formula; space group; method; result
trigonal Sn₅Sb₄Te₃; P3̄m1; r2SCAN+rVV10; "bandwidth of hyperbolic dispersion 0.00 eV; C*_ab 2; CIELAB L* 92; redness (a*) -1; CIE 1976 colour parameter b* 1; plasma energy (minimum over polarisation directions) 4.46 eV"
tetragonal Pd₅GaAs; P4/mmm; r2SCAN; "bandwidth of hyperbolic dispersion 0.00 eV; C*_ab 6; CIELAB L* 85; redness (a*) -1; CIE 1976 colour parameter b* 6; plasma energy (minimum over polarisation directions) 2.97 eV"
YTaB4; P6/mmm; r2SCAN; "bandwidth of hyperbolic dispersion 0.00 eV; C*_ab 3; CIELAB L* 77; redness (a*) 1; CIE 1976 colour parameter b* 3; plasma energy (minimum over polarisation directions) 3.68 eV"
LiTlSb2; P4/mmm; r2SCAN+rVV10; "bandwidth of hyperbolic dispersion 0.00 eV; C*_ab 1; CIELAB L* 81; redness (a*) 0.00; CIE 1976 colour parameter b* 1; plasma energy (minimum over polarisation directions) 3.30 eV"
tetragonal CaBeAs₂; I4/mmm; r2SCAN; "bandwidth of hyperbolic dispersion 1.66 eV; C*_ab 18; CIELAB L* 60; redness (a*) 16; CIE 1976 colour parameter b* 8; plasma energy (minimum over polarisation directions) 0.43 eV"
WC-type RuB; -; r2SCAN; "bandwidth of hyperbolic dispersion 0.27 eV; C*_ab 4; CIELAB L* 73; redness (a*) 2; CIE 1976 colour parameter b* 4; plasma energy (minimum over polarisation directions) 3.77 eV"
trigonal Ta₂CSe₂; P3̄m1; r2SCAN; "bandwidth of hyperbolic dispersion 0.13 eV; C*_ab 10; CIELAB L* 65; redness (a*) 10; CIE 1976 colour parameter b* 2; plasma energy (minimum over polarisation directions) 0.70 eV"
tetragonal HfGeSe; P4/nmm; r2SCAN+rVV10; "bandwidth of hyperbolic dispersion 0.45 eV; C*_ab 2; CIELAB L* 70; redness (a*) -1; CIE 1976 colour parameter b* -2; plasma energy (minimum over polarisation directions) 1.11 eV"
Sr2Tl2N; Pmmn; r2SCAN; "bandwidth of hyperbolic dispersion 0.63 eV; C*_ab 5; CIELAB L* 80; redness (a*) -3; CIE 1976 colour parameter b* 4; plasma energy (minimum over polarisation directions) 0.50 eV"
rhombohedral Zr₄CN₃; R3̄m; r2SCAN; "bandwidth of hyperbolic dispersion 0.00 eV; C*_ab 57; CIELAB L* 85; redness (a*) 6; CIE 1976 colour parameter b* 56; plasma energy (minimum over polarisation directions) 5.99 eV"
cubic Na₅Sn; F4̄3m; r2SCAN; "bandwidth of hyperbolic dispersion 0.00 eV; C*_ab 10; CIELAB L* 82; redness (a*) 8; CIE 1976 colour parameter b* -7; plasma energy (minimum over polarisation directions) 3.89 eV"
rhombohedral YHI; R3̄m; r2SCAN; "bandwidth of hyperbolic dispersion 0.00 eV; C*_ab 7; CIELAB L* 64; redness (a*) -1; CIE 1976 colour parameter b* -7; fraction of incident solar radiation absorbed by a flat surface 71 %"
hexagonal MgHfB₄; P6/mmm; r2SCAN; "bandwidth of hyperbolic dispersion 0.00 eV; C*_ab 3; CIELAB L* 66; redness (a*) 3; CIE 1976 colour parameter b* 0.00; plasma energy (minimum over polarisation directions) 4.59 eV"
monoclinic Li₂RuO₃; C2/m; r2SCAN; "bandwidth of hyperbolic dispersion 0.49 eV; C*_ab 15; CIELAB L* 45; redness (a*) -2; CIE 1976 colour parameter b* -15; fraction of incident solar radiation absorbed by a flat surface 74 %"
SrPd2Cd2; I4/mmm; r2SCAN; "bandwidth of hyperbolic dispersion 0.00 eV; C*_ab 8; CIELAB L* 82; redness (a*) 1; CIE 1976 colour parameter b* 8; plasma energy (minimum over polarisation directions) 4.33 eV"
cubic NiBeSi; F4̄3m; r2SCAN; "bandwidth of hyperbolic dispersion 0.00 eV; C*_ab 19; CIELAB L* 85; redness (a*) 9; CIE 1976 colour parameter b* 17; plasma energy (minimum over polarisation directions) 8.75 eV"